Formula, Case, Method, Remark, Result
a Si dangling bond (backed by two N and one O) with added Br near the interface of SiO2 on Si3N4, 0.7 Å into the amorphous Si3N4 from interface 2, HISS, "one site in one model; the site was built around H, so may be tight; a lower structure may be missing; not checked against measurements", binding energy (positive if bound) relative to a free Br atom (charge 0 before and after) 3.21 eV; binding energy (positive if bound) relative to a free Br atom (Fermi level at mid-gap of amorphous Si3N4) 3.21 eV; binding energy (positive if bound) relative to a free Br atom (Fermi level at the CBM of amorphous Si3N4) 0.97 eV
SiO2/Si(001), "Si dangling bond (backed by three Si, a model of the Pb1 centre) with added Br near the interface, 0.7 Å into the Si from interface 2", DFT (r2SCAN), "one site in one model; the site was built around H, so may be tight; a lower structure may be missing; not checked against measurements", binding energy (positive if bound) relative to a free Br atom (charge 0 before and after) 2.98 eV; binding energy (positive if bound) relative to a free Br atom (Fermi level at the VBM of Si) 2.98 eV; binding energy (positive if bound) relative to a free Br atom (Fermi level at mid-gap of Si) 2.98 eV; binding energy (positive if bound) relative to a free Br atom (Fermi level at the CBM of Si) 2.91 eV